{"formula": "copper zinc iodide (Cu2ZnI4)", "sg": "I-42m, no. 121", "xc": "r2SCAN+rVV10", "formation energy from the elements [eV/atom]": -0.39}
{"formula": "ZnWO3F2", "sg": "C2/m, no. 12", "xc": "r2SCANh", "ε_s": 13.4}